Computed values

We ran TM on Ta$_3$Pd (Cmmm) and found that its density of states within about 0.2 eV of the Fermi level is 0.972 states/eV per atom and its mean Fermi velocity is 3.959 10⁵ m/s.